Computed values

Compound & Space group & Theory & Result \\
\hline
C$_{10}$H$_{6}$O$_{2}$N$_{2}$F$_{6}$ & P-1, #2 & r2SCAN+rVV10 & effective mass of holes at 8° to the bc-plane normal 3.6 m_e; m$_{h}$* (8° from b) 4.7 m_e \\
Ca$_{2}$MgPt$_{2}$Ge$_{3}$ & Cm, #8 & r2SCAN meta-GGA & imaginary part of the interband dielectric function at 0.5 eV 51; imaginary part of the interband dielectric function at 0.75 eV 33; imaginary part of the interband dielectric function at 1 eV 24; imaginary part of the interband dielectric function at 1.25 eV 25; imaginary part of the interband dielectric function at 1.5 eV 18; imaginary part of the interband dielectric function at 2 eV 16 \\